{"formula": "CaCdBi2", "sg": "I4/mmm", "xc": "r2SCAN", "volumetric mass density [g/cm3]": 8.02, "decomposition energy ΔEd (compound minus competing phases) [meV/atom]": 22, "cohesive energy [eV atom⁻¹]": 2.43, "density of states at the Fermi energy [per eV per atom]": 0.22}
{"formula": "Mn2CrO6", "sg": "P42/mnm", "xc": "r2SCAN+rVV10", "maximum magnetic moment on an individual atom [μ_B]": 2.39, "volume magnetization μ0M [T]": 0.00, "E(lowest non-FM order) − E(FM) [meV per magnetic atom]": -37}
{"formula": "FeTaO4", "sg": "P2/c", "xc": "r2SCAN+U", "maximum magnetic moment on an individual atom [μ_B]": 4.02, "volume magnetization μ0M [T]": 0.00, "E(lowest non-FM order) − E(FM) [meV per magnetic atom]": -16, "experiment": "FeTaO4 (P42/mnm): ordered moment 2.96 μB (for Fe, 77 K)"}
{"formula": "K4Au3F13", "sg": "C2/m", "xc": "r2SCAN", "volumetric mass density [g/cm3]": 4.42, "cohesive energy [eV atom⁻¹]": 3.27}
{"formula": "KNiO2", "sg": "Pmmn", "xc": "r2SCAN+U", "formation energy per atom [eV atom⁻¹]": -1.16}
{"formula": "Rb2NiO3", "sg": "Cmcm", "xc": "r2SCAN", "VB-edge O(p) orbital fraction [%]": 58}
{"formula": "CsFe2(PO4)2", "sg": "Pmc21", "xc": "r2SCAN", "remark": "the magnetic order is undecided", "magnetic moment per atom [μB/atom]": 0.00}
{"formula": "cubic MgNbF6", "xc": "r2SCAN", "formation energy per atom [eV atom⁻¹]": -3.47}
{"formula": "Zr5Nb", "sg": "P-62m", "xc": "r2SCAN", "magnetic moment per atom [μB/atom]": 0.00}
{"formula": "LaPtCu", "sg": "P63/mmc", "xc": "PBEsol", "volume [Å³ per atom]": 20.8}
{"formula": "Au4Al", "sg": "I4/m", "xc": "PBE", "volumetric mass density [g/cm3]": 15.55, "decomposition energy ΔEd (compound minus competing phases) [meV/atom]": 16, "cohesive energy [eV atom⁻¹]": 3.33, "density of states at the Fermi energy [per eV per atom]": 0.27, "experiment": "Au4Al (cubic, P4132): density 16.2 g/cm³"}
{"formula": "CsInSb2", "sg": "C2/m", "xc": "r2SCAN+rVV10", "shear modulus [GPa]": 15, "Young modulus [GPa]": 36}
{"formula": "NaGd5S8", "sg": "I-4", "xc": "PBE", "volume [Å³ per atom]": 21.4}
{"formula": "K4Li2Pr4Bi5", "sg": "P-3m1", "xc": "r2SCAN", "remark": "4f levels left out", "calculated band gap [eV]": 0.00}
{"formula": "Pt3SbSe5", "sg": "R3", "xc": "r2SCAN", "volumetric mass density [g/cm3]": 9.43, "decomposition energy ΔEd (compound minus competing phases) [meV/atom]": 52, "cohesive energy [eV atom⁻¹]": 4.00, "density of states at the Fermi energy [per eV per atom]": 0.28}
{"formula": "Lu2NbO5(OH)", "sg": "Pc", "xc": "HSE06", "calculated band gap [eV]": 4.87}
{"formula": "ordered W0.5Mo0.5O3", "sg": "P21", "xc": "r2SCAN+U", "volume [Å³ per atom]": 13.5}
{"formula": "Ag2MnO2", "sg": "R-3m", "xc": "r2SCAN", "maximum magnetic moment on an individual atom [μ_B]": 3.00, "volume magnetization μ0M [T]": 0.00, "abs(P(EF)) [%]": 0.0, "E(lowest non-FM order) − E(FM) [meV per magnetic atom]": -47}
{"formula": "anti-Ruddlesden-Popper Ba4Bi2O", "xc": "r2SCAN", "magnetic moment per atom [μB/atom]": 0.00}
{"formula": "La2GaGe2", "sg": "Immm", "xc": "r2SCAN", "volumetric mass density [g/cm3]": 6.58, "decomposition energy ΔEd (compound minus competing phases) [meV/atom]": 107, "density of states at the Fermi energy [per eV per atom]": 0.61}
{"formula": "NaNi2O4", "sg": "P2/m", "xc": "r2SCAN", "remark": "the magnetic order is undecided", "magnetic moment per atom [μB/atom]": 0.14}
{"formula": "Cs2P3", "sg": "R-3c", "xc": "r2SCAN+rVV10", "formation energy per atom [eV atom⁻¹]": -0.60}
{"formula": "Na3Sr2Ir3O12", "sg": "P-62m", "xc": "PBE", "volume [Å³ per atom]": 13.3}
{"formula": "Na2Zn6O7", "sg": "C2/m", "xc": "HSE06", "calculated band gap [eV]": 2.40}
{"formula": "half-Heusler LiBeAs", "xc": "r2SCAN+rVV10", "formation energy per atom [eV atom⁻¹]": -0.51}
{"formula": "Li5Mn3F12", "sg": "P-1", "xc": "r2SCAN+U", "maximum magnetic moment on an individual atom [μ_B]": 4.13, "volume magnetization μ0M [T]": 0.00, "E(lowest non-FM order) − E(FM) [meV per magnetic atom]": -6}
{"formula": "TaFeCoGe", "sg": "F-43m", "xc": "r2SCAN", "volumetric mass density [g/cm3]": 11.88, "cohesive energy [eV atom⁻¹]": 5.48, "density of states at the Fermi energy [per eV per atom]": 0.199}
{"formula": "Rb2HgSnO4", "sg": "P4/mmm", "xc": "r2SCANh", "calculated band gap [eV]": 0.85}
{"formula": "CaLa4Te7", "sg": "P-3m1", "xc": "HSE06", "calculated Eg^dir [eV]": 2.26}
{"formula": "K2CuAuCl6", "sg": "P21/c", "xc": "r2SCAN+rVV10", "formation energy per atom [eV atom⁻¹]": -1.32}
{"formula": "MnPdAs", "sg": "F-43m", "xc": "r2SCAN", "maximum magnetic moment on an individual atom [μ_B]": 4.10, "volume magnetization μ0M [T]": 0.92, "abs(P(EF)) [%]": 49, "E(lowest non-FM order) − E(FM) [meV per magnetic atom]": 113}
{"formula": "KTaB2O6", "sg": "Pmn21", "xc": "HSE06", "calculated Eg^dir [eV]": 5.58}